First-principles data

- SiCl₄ on 1 ML fcc-site H preadsorbed on Co(0001), associative (non-dissociative) adsorption at 1.19 nm⁻²: r²SCAN+rVV10 closest nonbonded contact between adsorbate Cl and surface Co 3.85 angstrom, largest Si-Cl bond length change upon adsorption 0.001 angstrom
- H-precovered GaN(0001), reaction site excepted, reaction OH* + H* → H2O(g) (recombinative desorption) at two neighbouring top atoms (Ga-OH and Ga-H), three out of four top-layer atoms carry H, 1.05 nm² simulation cell: transition-state theory on rev-vdW-DF2//r²SCAN+rVV10 (remark: r2SCAN+rVV10 missed its lab check on barriers; the products lie above the transition state) log10[k(700 °C)/s⁻¹] 5.4, log10[k(900 °C)/s⁻¹] 6.7, log10[k(1100 °C)/s⁻¹] 7.6
- I4/mmm Pt2Si(112) with one adsorbed N atom per cell, surface area per cell: 137 Å²: PBEsol + Boltzmann transport (remark: the same calculation in r2SCAN missed its lab check on pure metals) complement of the specularity parameter, 1 - p (0 for specular scattering) 0.845, excess resistivity × film thickness per surface, thick-film limit, mean over current directions 25.51 μΩ cm nm, resistivity size-effect coefficient per surface, Δρ × t, thick-film limit, transport along [111̄] 20.38 μΩ cm nm, resistivity size-effect coefficient per surface, Δρ × t, thick-film limit, transport along [11̄0] 30.64 μΩ cm nm, cross section for diffuse scattering per defect 8.9 Å², surface-defect resistivity increase times thickness, referred to the clean surface, per 1 nm⁻² of defects 2.68 μΩ cm nm
- diamond cubic Si [Fd-3m], C on Si's site next to a vacancy of Si, net spin 0 μB at charge 0 and 1 μB at charge -1: r2SCAN (remark: the spin is unsure; may be a broken-symmetry spin state) mass-weighted displacement ΔQ between charge states 0 and -1 0.80 amu^½ Å, largest atom displacement on changing charge state, 0/-1 0.07 angstrom